1. Ba4Pd4Li3CdZn4 (R3m): DFT-PBEsol atomic volume 24.0 A^3/atom